DFT results

DFT (r2SCAN) gives Ca2Ga3Ni4Zn (P-4m2) a PDOS(EF) of calcium 3d orbitals per eV per atom of Ca of 0.32, a PDOS(EF) of nickel 3d orbitals per eV per atom of Ni of 0.52, a PDOS(EF) of zinc 3d orbitals per eV per atom of Zn of 0.012, a PDOS(EF) of gallium 4s orbitals per eV per atom of Ga of 0.069 and a PDOS(EF) of gallium 4p orbitals per eV per atom of Ga of 0.50.
DFT (r2SCAN) predicts that S2Se3Y6Zn (C2/m) has a CIELAB lightness L* of 67, an a* coordinate in CIELAB color space of 2, a colour coordinate b* of 12 and a CIELAB chroma of 13.